Within rev-vdW-DF2, CH3NH(ads) on Ir(111) is found to have a shortest N–Ir bond length between adsorbate and surface of 2.11 Å, an internal C-H bond length of the adsorbate of 1.10 Å, an internal C-N bond length of the adsorbate of 1.47 Å and an internal N-H bond length of the adsorbate of 1.03 Å.